Calculated properties

compound & functional & interfacial energy σ [J/m²] \\
\hline
TaRu on AlN(000-1) & DFT-r2SCAN & 2.04 \\
CoAl/ZnO(0001) contact & DFT-r2SCAN & -1.81 \\
TaGe2/AlN(0001) contact & DFT-r2SCAN & 2.44 \\
IrO2/3C-SiC(110) contact & DFT-r2SCAN & -4.56 \\
RhGe/AlP(001) contact & DFT-r2SCAN & 1.13 \\
AuGa2/Si(110) contact & DFT-r2SCAN & 0.81 \\
NbRh on BAs(001) & DFT-r2SCAN & 0.93 \\
Hf2Au/O-terminated diamond(001) contact & DFT-r2SCAN & -5.40 \\
Ti4P3/O-terminated diamond(001) contact & DFT-r2SCAN & -3.56 \\
RuZn3/InAs(001) contact & DFT-r2SCAN & 0.76 \\
V3Ir on GaN(0001) & DFT-r2SCAN & 1.75 \\
ZrNi2Si2/AlN(000-1) contact & DFT-r2SCAN & 2.08 \\
WP2/GaN(000-1) contact & DFT-r2SCAN & 1.99 \\
Rh2Si/Ge(001) contact & DFT-r2SCAN & 0.73 \\
GdB6/GaN(000-1) contact & DFT-r2SCAN & 1.11 \\
ScNi/BeTe(001) contact & DFT-r2SCAN & -0.09 \\
LaSi2/CdTe(001) contact & DFT-r2SCAN & -0.60 \\
SrSi/O-terminated diamond(110) contact & DFT-r2SCAN & -1.55 \\
AuSb2/6H-SiC(000-1) contact & DFT-r2SCAN & 1.63 \\
LaGe/InAlP2(110) contact & DFT-r2SCAN & -0.18 \\
ScIn3/InP(001) contact & DFT-r2SCAN & 0.14 \\
YPb3 on Ge(110) & DFT-r2SCAN & 0.03 \\
ScCu on Ge(110) & DFT-r2SCAN & -1.27 \\
ScGa/GaAs(001) contact & DFT-r2SCAN & -0.43 \\